{"compound": "gas-phase dissociative ionization e⁻ + GeMe3(O2CH) → GeMe3 + O2CH⁺ (rearranged) + 2 e⁻", "method": "CCSD(T)//ωB97X-D3(BJ)", "remark": "not checked against measurements", "thermochemical threshold at 0 K [eV]": 12.17}
{"compound": "dimolybdenum carbide", "space_group": "Pbcn", "system": "ζ-Fe2N-type structure (a < c < b), uniaxial tension along [001], other stresses relaxed", "method": "DFT-PBEsol", "remark": "the same calculation in r2SCAN missed its lab check; in r2SCAN an instability sets in before the peak", "ideal strength in tension (first peak of the true stress vs. strain curve) [GPa]": 39.5}
{"compound": "4H-SiC(0001):OH, with a 1:1 ratio of OH to top-layer Si atoms", "system": "ordered monolayer of the silanetriol C11H26O4Si (O-H* + R-Si(OH)3 → O-Si(OH)2R* + H2O, R = 11-hydroxyundecyl), 4.07 × 10¹⁴ molecules/cm², 1 per cell", "method": "rev-vdW-DF2", "remark": "on the hexagonally stacked one of this polytype's two terraces; the silanes aren't cross-linked", "N_gauche in the tails [per cell]": 0, "mean number of adsorbate–substrate bonds [per molecule]": 1, "length of the bond between the molecule's silicon atom and the surface oxygen atom [Å]": 1.66}
{"compound": "HfSiO4", "space_group": "I41/amd", "system": "N on O's site next to Si on Hf's site, charge 0, spin 1/2, about Cs symmetry, nucleus: Hf with 7 O at 2.11 to 2.25 Å and 1 N at 2.41 Å, 2.41 Å from the atom with the most spin", "method": "DD-PBE0 on HSE06 geometries", "remark": "the isotropic part lacks core polarization", "¹⁷⁷Hf isotropic hyperfine parameter a_iso [MHz]": -13.3, "axial part (A∥ − A_iso)/2 of the ¹⁷⁷Hf hyperfine tensor [MHz]": -0.68}